{"compound": "low quartz (silicon(IV) oxide)", "system": "Te dopant on an O site (Te(O)), net spin 2 μB at charge +2 and 1 μB at charge +1, in a metastable form at charge +2", "method": "r2SCAN meta-GGA", "remark": "the carrier changes its orbital on the way; one vibration describes it poorly; from an extrapolated curve; such barriers missed their lab check, and real ones can be far lower", "Marcus barrier height for electron trapping at the defect with charge +2 [eV]": 2.01, "nonradiative hole capture barrier in the Marcus approximation, charge state +1 before capture [eV]": 0.11}
{"compound": "diamond cubic elemental silicon", "system": "Au-In pair (Au(Si)–In(Si)), net spin 2 μB at charge 0 and 1 μB at charge -1", "method": "HISS", "remark": "the spin is unsure; such barriers missed their lab check, and real ones can be far lower", "Marcus barrier height for electron trapping at the defect with charge 0 [eV]": 0.34, "nonradiative hole capture barrier in the Marcus approximation, charge state -1 before capture [eV]": 0.66}
{"compound": "indium gallium zinc oxide", "space_group": "P2/m, monoclinic", "system": "N dopant on an O site (N(O)), with its cations ordered, on the O site with 2 Ga + 2 Zn neighbours at a mean 1.99 Å, net spin 2 μB at charge +3 and 1 μB at charge +2", "method": "DD-r2SCAN", "remark": "one charge is never the lowest (negative U); the spin is unsure; an unsure charge correction; such barriers missed their lab check, and real ones can be far lower", "Marcus barrier height for electron trapping at the defect with charge +3 [eV]": 0.11, "classical hole capture barrier at charge +2 from the configuration coordinate diagram [eV]": 0.01, "nonradiative hole capture barrier in the Marcus approximation, charge state +2 before capture [eV]": 0.00}
{"compound": "wurtzite GaN", "space_group": "P63mc", "system": "As on N's site, net spin 1 μB at charge +1 and 0 μB at charge 0", "method": "DD-r2SCAN", "remark": "such barriers missed their lab check, and real ones can be far lower", "nonradiative hole capture barrier in the Marcus approximation, charge state 0 before capture [eV]": 0.01}
{"compound": "4H-carborundum", "system": "interstitial Ta (Ta(i)), net spin 0 μB at charge +1 and 1 μB at charge 0", "method": "HSE06 hybrid DFT", "remark": "a lower electronic state was found; such barriers missed their lab check, and real ones can be far lower", "Marcus barrier height for electron trapping at the defect with charge +1 [eV]": 0.04, "nonradiative hole capture barrier in the Marcus approximation, charge state 0 before capture [eV]": 1.69}
{"compound": "wurtzite aluminium nitride", "system": "interstitial C (C(i)), net spin 0 μB at charge +2 and 1 μB at charge +1, in a metastable form at charge +2", "method": "HISS", "remark": "other motions may carry the capture; the carrier changes its orbital on the way; one vibration describes it poorly; such barriers missed their lab check, and real ones can be far lower", "Marcus barrier height for electron trapping at the defect with charge +2 [eV]": 0.97}
{"compound": "β-trisilicon tetranitride", "space_group": "P6_3/m, hexagonal", "system": "vacant Si site (Va(Si)), net spin 0 μB at charge -2 and 1 μB at charge -3", "method": "DD-r2SCAN", "remark": "a lower electronic state was found; other motions may carry the capture; one vibration describes it poorly; such barriers missed their lab check, and real ones can be far lower", "nonradiative hole capture barrier in the Marcus approximation, charge state -3 before capture [eV]": 0.01}
{"compound": "zinc blende gallium monoarsenide", "space_group": "F-43m, cubic", "system": "vacant As site (Va(As)), net spin 0 μB at charge +3 and 1 μB at charge +2", "method": "HSE06 hybrid DFT", "remark": "one charge is never the lowest (negative U); other motions may carry the capture; such barriers missed their lab check, and real ones can be far lower", "Marcus barrier height for electron trapping at the defect with charge +3 [eV]": 0.34}
{"compound": "germanium-I", "system": "substitutional Au dopant (Au(Ge)), net spin 1 μB at charge 0 and 0 μB at charge -1", "method": "HISS", "remark": "the spin is unsure; such barriers missed their lab check, and real ones can be far lower", "Marcus barrier height for electron trapping at the defect with charge 0 [eV]": 1.20}
{"compound": "alpha-aluminum(III) oxide", "space_group": "R-3c, rhombohedral", "system": "interstitial Ru (Ru(i)), net spin 0 μB at charge +2 and 1 μB at charge +1", "method": "HISS", "remark": "such barriers missed their lab check, and real ones can be far lower", "Marcus barrier height for electron trapping at the defect with charge +2 [eV]": 0.33, "nonradiative hole capture barrier in the Marcus approximation, charge state +1 before capture [eV]": 2.48}
{"compound": "monoclinic hafnium(IV) oxide", "space_group": "P2_1/c, monoclinic", "system": "W dopant on a Hf site (W(Hf)), net spin 1 μB at charge +1 and 2 μB at charge 0", "method": "DD-r2SCAN", "remark": "the host also self-traps holes; such barriers missed their lab check, and real ones can be far lower", "nonradiative hole capture barrier in the Marcus approximation, charge state 0 before capture [eV]": 1.85}
{"compound": "monoclinic gallium sesquioxide", "system": "interstitial C (C(i)), net spin 1 μB at charge +3 and 0 μB at charge +2, in a metastable form at charge +3", "method": "DD-r2SCAN", "remark": "one charge is never the lowest (negative U); other motions may carry the capture; one vibration describes it poorly; such barriers missed their lab check, and real ones can be far lower", "Marcus barrier height for electron trapping at the defect with charge +3 [eV]": 0.34}
{"compound": "wurtzite zinc monoxide", "space_group": "P6_3mc, hexagonal", "system": "N dopant on an O site (N(O)), net spin 2 μB at charge +1 and 1 μB at charge 0", "method": "HISS", "remark": "one charge is never the lowest (negative U); such barriers missed their lab check, and real ones can be far lower", "Marcus barrier height for electron trapping at the defect with charge +1 [eV]": 0.57, "classical hole capture barrier at charge 0 from the configuration coordinate diagram [eV]": 0.00, "nonradiative hole capture barrier in the Marcus approximation, charge state 0 before capture [eV]": 0.01}
{"compound": "baddeleyite (zirconium(IV) oxide)", "system": "Os dopant on a Zr site (Os(Zr)), net spin 2 μB at charge +2 and 3 μB at charge +1", "method": "DD-r2SCAN", "remark": "a lower electronic state was found; the carrier changes its orbital on the way; such barriers missed their lab check, and real ones can be far lower", "Marcus barrier height for electron trapping at the defect with charge +2 [eV]": 1.38}
{"compound": "bixbyite diindium trioxide", "system": "S dopant on an O site (S(O)), net spin 0 μB at charge +4 and 1 μB at charge +3, in a metastable form at charge +4", "method": "HISS", "remark": "the same atoms are lower as another defect; a lower electronic state was found; one charge is never the lowest (negative U); one vibration describes it poorly; the host also self-traps holes; from an extrapolated curve; such barriers missed their lab check, and real ones can be far lower", "nonradiative hole capture barrier in the Marcus approximation, charge state +3 before capture [eV]": 0.28}
{"compound": "zinc blende SiGe", "space_group": "F-43m, cubic", "system": "Cd dopant on a Si site (Cd(Si)), an ordered alloy, net spin 2 μB at charge 0 and 1 μB at charge -1", "method": "r2SCAN meta-GGA", "remark": "the spin is unsure; less sure for a partly filled level; the carrier changes its orbital on the way; such barriers missed their lab check, and real ones can be far lower", "Marcus barrier height for electron trapping at the defect with charge 0 [eV]": 1.76, "nonradiative hole capture barrier in the Marcus approximation, charge state -1 before capture [eV]": 0.21}